Calculated properties

[HSE06 on r2SCAN geometries] amorphous 2:1:3 indium-gallium-zinc oxide, O atom (bonded to 1 In, 1 Ga and 2 Zn at 1.81 to 2.31 Å), non-defective cell, melt-quench realization 7 (remark: such values missed their lab check; a learned potential made the glass): quadrupole coupling C_Q of ¹⁷O = 3.41 MHz
[LAK on r2SCAN geometries] amorphous 1:1:4 indium-gallium-zinc oxide, O atom (bonded to 1 In and 3 Zn; 3.94 Å from the defect) at interstitial H (charge +1; as a hydroxyl; nearest metals Zn at 2.4 Å, Zn at 2.5 Å, Zn at 2.5 Å, Zn at 2.7 Å and In at 3.2 Å) (remark: such values missed their lab check; a learned potential made the glass): quadrupole coupling C_Q of ¹⁷O = -3.17 MHz
[r2SCAN] amorphous 3:1:2 indium-gallium-zinc oxide, O atom (bonded to 2 In, 1 Ga and 1 Zn; 3.04 Å from the defect) at an O vacancy holding two H (charge 0; as two H on metals; the missing O was bonded to 4 In; nearest metals In at 2.1 Å, In at 2.2 Å, In at 2.5 Å, In at 2.5 Å and Ga at 3.6 Å) (remark: such values missed their lab check; a learned potential made the glass): quadrupole coupling C_Q of ¹⁷O = 4.10 MHz, field-gradient asymmetry η = 0.22
[HSE06 on r2SCAN geometries] a-Ga-Zn-O (cation ratio Ga:Zn = 5:1), O atom (bonded to 3 Ga at 1.89 to 2.04 Å), non-defective cell, melt-quench realization 7 (remark: such values missed their lab check; a learned potential made the glass): quadrupole coupling C_Q of ¹⁷O = 6.37 MHz
[HSE06 on r2SCAN geometries] amorphous Ga2O3 (a-Ga2O3), O atom (bonded to 3 Ga; 3.44 Å from the defect) at an O vacancy holding one H (charge -1; as H on metal; the missing O was bonded to 3 Ga; nearest metals Ga at 1.7 Å, Ga at 1.9 Å, Ga at 2.1 Å, Ga at 3.1 Å and Ga at 3.3 Å) (remark: such values missed their lab check; a learned potential made the glass; metals trap two of the electrons; includes a lasting rearrangement of the glass): quadrupole coupling C_Q of ¹⁷O = 5.96 MHz
[LAK on r2SCAN geometries] a-Ga-Zn-O (cation ratio Ga:Zn = 1:5), O atom (bonded to 1 Ga and 3 Zn; 3.54 Å from the defect) at interstitial H (charge +1; as a hydroxyl; nearest metals Zn at 2.4 Å, Zn at 2.5 Å, Zn at 2.6 Å, Zn at 2.8 Å and Zn at 2.8 Å) (remark: such values missed their lab check; a learned potential made the glass): quadrupole coupling C_Q of ¹⁷O = 2.46 MHz
[r2SCAN] amorphous 1:1:2 indium-gallium-zinc oxide, O atom (bonded to 2 In and 2 Zn at 1.97 to 2.17 Å), non-defective cell, melt-quench realization 7 (remark: such values missed their lab check; a learned potential made the glass; the sign means little, as η is near 1): quadrupole coupling C_Q of ¹⁷O = -1.54 MHz, field-gradient asymmetry η = 0.91
[HSE06 on r2SCAN geometries] a-In-Zn-O (cation ratio In:Zn = 1:2), O atom (bonded to 4 In at 2.06 to 2.25 Å), non-defective cell, melt-quench realization 6 (remark: such values missed their lab check; a learned potential made the glass): quadrupole coupling C_Q of ¹⁷O = -3.00 MHz
[HSE06 on r2SCAN geometries] amorphous 1:3:2 indium-gallium-zinc oxide, O atom (bonded to 2 Ga and 1 Zn; 3.02 Å from the defect) at an O vacancy (charge 0; the missing O was bonded to 1 Ga and 3 Zn; nearest metals Zn at 1.2 Å, Ga at 1.4 Å, Zn at 3.0 Å, Zn at 3.2 Å and Ga at 3.2 Å) (remark: such values missed their lab check; a learned potential made the glass; includes a lasting rearrangement of the glass): quadrupole coupling C_Q of ¹⁷O = 4.23 MHz
[LAK on r2SCAN geometries] amorphous In-Zn oxide (In:Zn = 2:1), O atom (of a hydroxyl; neighbours In at 2.25 Å (which has 6 O), In at 2.26 Å (5 O), In at 2.39 Å (6 O); H at 0.988 Å; 0.99 Å from the defect) at interstitial H (charge -1; as a hydroxyl; nearest metals In at 2.6 Å, In at 2.8 Å, In at 2.8 Å, In at 2.8 Å and In at 3.2 Å) (remark: such values missed their lab check; a learned potential made the glass; it may ionize in a larger cell; metals trap two of the electrons, and in HSE06 such forms are almost never as stable as charge +1; includes a lasting rearrangement of the glass): quadrupole coupling C_Q of ¹⁷O = -4.68 MHz, field-gradient asymmetry η = 0.27
[r2SCAN] a-Ga-Zn-O (cation ratio Ga:Zn = 1:1), O atom (bonded to 2 Ga and 1 Zn; 3.01 Å from the defect) at an O vacancy holding two H (charge 0; as two H on metals; the missing O was bonded to 2 Ga and 1 Zn; nearest metals Ga at 1.8 Å, Ga at 2.1 Å, Zn at 2.1 Å, Ga at 3.5 Å and Zn at 3.7 Å) (remark: such values missed their lab check; a learned potential made the glass): quadrupole coupling C_Q of ¹⁷O = 6.49 MHz, field-gradient asymmetry η = 0.35
[HSE06 on r2SCAN geometries] amorphous 2:3:1 indium-gallium-zinc oxide, O atom (bonded to 1 In and 2 Ga; 2.78 Å from the defect) at interstitial H (charge +1; as a hydroxyl; nearest metals Ga at 2.4 Å, Ga at 2.5 Å, Ga at 2.6 Å, In at 2.8 Å and Zn at 2.8 Å) (remark: such values missed their lab check; a learned potential made the glass): quadrupole coupling C_Q of ¹⁷O = 4.92 MHz
[HSE06 on r2SCAN geometries] a-In-Ga-O (cation ratio In:Ga = 1:5), O atom (bonded to 2 Ga; to 1 In and 2 Ga without the defect; 3.98 Å from the defect) at an O vacancy (charge +2; the missing O was bonded to 1 In and 2 Ga; nearest metals Ga at 1.9 Å, In at 2.2 Å, Ga at 2.3 Å, Ga at 3.2 Å and Ga at 3.3 Å) (remark: such values missed their lab check; a learned potential made the glass): quadrupole coupling C_Q of ¹⁷O = -5.91 MHz
[HSE06 on r2SCAN geometries] a-In-Zn-O (cation ratio In:Zn = 5:1), O atom (bonded to 3 In; to 4 In without the defect; 2.87 Å from the defect) at interstitial H (charge -1; as H on metal; nearest metals In at 1.9 Å, In at 1.9 Å, In at 3.2 Å, In at 3.2 Å and In at 3.5 Å) (remark: such values missed their lab check; a learned potential made the glass; usually not the lowest form at this charge; includes a lasting rearrangement of the glass): quadrupole coupling C_Q of ¹⁷O = 3.22 MHz
[LAK on r2SCAN geometries] amorphous 1:4:1 indium-gallium-zinc oxide, O atom (bonded to 2 Ga and 1 Zn; 3.24 Å from the defect) at an O vacancy holding one H (charge -1; as H on metal; the missing O was bonded to 3 Ga; nearest metals Ga at 1.6 Å, Ga at 1.7 Å, Ga at 2.1 Å, Ga at 3.4 Å and Ga at 3.5 Å) (remark: such values missed their lab check; a learned potential made the glass; metals trap two of the electrons, and in HSE06 such forms are almost never as stable as charge +1; the sign means little, as η is near 1): quadrupole coupling C_Q of ¹⁷O = 4.95 MHz
[LAK on r2SCAN geometries] amorphous In-Ga oxide (In:Ga = 1:1), O atom (bonded to 2 In and 1 Ga; 3.96 Å from the defect) at an O vacancy (charge 0; the missing O was bonded to 3 Ga; nearest metals Ga at 1.4 Å, Ga at 1.9 Å, Ga at 2.3 Å, In at 3.4 Å and Ga at 3.7 Å) (remark: such values missed their lab check; a learned potential made the glass): quadrupole coupling C_Q of ¹⁷O = 5.84 MHz
[r2SCAN] amorphous Ga-Zn oxide (Ga:Zn = 2:1), O atom (bonded to 2 Ga and 1 Zn at 1.83 to 1.93 Å) (the lower in coupling of 2 such), defect-free, quenched sample 8 (remark: such values missed their lab check; a learned potential made the glass): quadrupole coupling C_Q of ¹⁷O = 4.72 MHz, field-gradient asymmetry η = 0.44
[r2SCAN] a-In-Zn-O (cation ratio In:Zn = 1:3), O atom (bonded to 2 In and 1 Zn at 1.97 to 2.13 Å), non-defective cell, melt-quench realization 6 (remark: such values missed their lab check; a learned potential made the glass): quadrupole coupling C_Q of ¹⁷O = 2.87 MHz, field-gradient asymmetry η = 0.64
[r2SCAN] amorphous 1:2:1 indium-gallium-zinc oxide, O atom (bonded to 2 In and 2 Zn; 2.98 Å from the defect) at an O vacancy holding two H (charge +2; as one H on metal and a hydroxyl; the missing O was bonded to 2 Ga and 1 Zn; nearest metals Ga at 1.7 Å, Zn at 2.1 Å, Ga at 2.9 Å, Ga at 3.1 Å and Zn at 3.3 Å) (remark: such values missed their lab check; a learned potential made the glass; includes a lasting rearrangement of the glass): quadrupole coupling C_Q of ¹⁷O = 1.83 MHz, field-gradient asymmetry η = 0.73
[LAK on r2SCAN geometries] amorphous 5:1:6 indium-gallium-zinc oxide, O atom (bonded to 2 In and 2 Zn; 2.21 Å from the defect) at an O vacancy (charge +2; the missing O was bonded to 2 In and 2 Zn; nearest metals Zn at 2.1 Å, In at 2.2 Å, In at 2.3 Å, Zn at 2.4 Å and Zn at 3.2 Å) (remark: such values missed their lab check; a learned potential made the glass): quadrupole coupling C_Q of ¹⁷O = 3.48 MHz
[HSE06 on r2SCAN geometries] low-density amorphous InGaZnO4 (5.24 g/cm³), O atom (bonded to 2 In and 1 Ga; to 2 In and 2 Ga without the defect; 3.21 Å from the defect) at interstitial H (charge +1; as a hydroxyl; nearest metals Ga at 2.4 Å, Ga at 2.6 Å, In at 2.8 Å, In at 3.1 Å and Zn at 3.3 Å) (remark: such values missed their lab check; a learned potential made the glass; includes a lasting rearrangement of the glass): quadrupole coupling C_Q of ¹⁷O = -1.89 MHz
[LAK on r2SCAN geometries] amorphous In-Ga oxide (In:Ga = 2:1), O atom (bonded to 3 In and 1 Ga; 3.84 Å from the defect) at an O vacancy holding two H (charge +2; as one H on metal and a hydroxyl; the missing O was bonded to 4 In; nearest metals In at 2.1 Å, In at 2.2 Å, In at 2.5 Å, In at 2.6 Å and Ga at 3.6 Å) (remark: such values missed their lab check; a learned potential made the glass): quadrupole coupling C_Q of ¹⁷O = 2.27 MHz
[r2SCAN] amorphous 3:2:1 indium-gallium-zinc oxide, O atom (bonded to 1 In, 1 Ga and 1 Zn; 3.45 Å from the defect) at interstitial H (charge -1; as a hydroxyl; nearest metals Ga at 2.6 Å, In at 2.7 Å, In at 2.8 Å, In at 3.0 Å and In at 3.4 Å) (remark: such values missed their lab check; a learned potential made the glass; it may ionize in a larger cell; metals trap two of the electrons, and in HSE06 such forms are almost never as stable as charge +1): quadrupole coupling C_Q of ¹⁷O = -5.57 MHz, field-gradient asymmetry η = 0.80
[LAK on r2SCAN geometries] amorphous 4:1:1 indium-gallium-zinc oxide, O atom (bonded to 1 In, 1 Ga and 1 Zn; 3.22 Å from the defect) at an O vacancy holding two H (charge 0; as two H on metals; the missing O was bonded to 3 In and 1 Zn; nearest metals In at 2.2 Å, Zn at 2.2 Å, In at 2.3 Å, In at 2.5 Å and Ga at 3.2 Å) (remark: such values missed their lab check; a learned potential made the glass): quadrupole coupling C_Q of ¹⁷O = 4.77 MHz
[r2SCAN] a-In-Zn-O (cation ratio In:Zn = 1:1), O atom (bonded to 1 In and 3 Zn; 3.17 Å from the defect) at an O vacancy (charge +2; the missing O was bonded to 1 In and 2 Zn; nearest metals Zn at 2.0 Å, Zn at 2.1 Å, In at 2.2 Å, Zn at 3.4 Å and Zn at 3.6 Å) (remark: such values missed their lab check; a learned potential made the glass): quadrupole coupling C_Q of ¹⁷O = -1.27 MHz, field-gradient asymmetry η = 0.29
[HSE06 on r2SCAN geometries] amorphous In-Ga oxide (In:Ga = 1:2), O atom (bonded to 3 Ga at 1.88 to 1.96 Å), defect-free, quenched sample 5 (remark: such values missed their lab check; a learned potential made the glass): quadrupole coupling C_Q of ¹⁷O = 4.77 MHz
[HSE06 on r2SCAN geometries] amorphous 3:1:1 indium-gallium-zinc oxide, O atom (bonded to 1 In, 1 Ga and 2 Zn at 1.87 to 2.12 Å), non-defective cell, melt-quench realization 5 (remark: such values missed their lab check; a learned potential made the glass): quadrupole coupling C_Q of ¹⁷O = -2.13 MHz
[r2SCAN] amorphous 5:1:3 indium-gallium-zinc oxide, O atom (bonded to 3 In and 1 Zn; to 4 In without the defect; 1.46 Å from the defect) at an O vacancy with one H 3.7 Å away (charge +1; as H on metal; the missing O was bonded to 3 In and 1 Zn; the metals nearest to the vacant site are Zn at 1.6 Å, In at 2.1 Å, In at 2.6 Å, Zn at 3.0 Å and In at 3.0 Å) (remark: such values missed their lab check; a learned potential made the glass; the sign means little, as η is near 1): quadrupole coupling C_Q of ¹⁷O = 3.02 MHz, field-gradient asymmetry η = 0.98
[HSE06 on r2SCAN geometries] amorphous 2:1:2 indium-gallium-zinc oxide, O atom (bonded to 2 In, 1 Ga and 1 Zn; 3.84 Å from the defect) at an O vacancy (charge 0; the missing O was bonded to 2 In and 1 Zn; nearest metals In at 1.9 Å, Zn at 2.3 Å, Zn at 2.6 Å, In at 2.7 Å and Zn at 3.2 Å) (remark: such values missed their lab check; a learned potential made the glass; it may ionize in a larger cell): quadrupole coupling C_Q of ¹⁷O = -1.66 MHz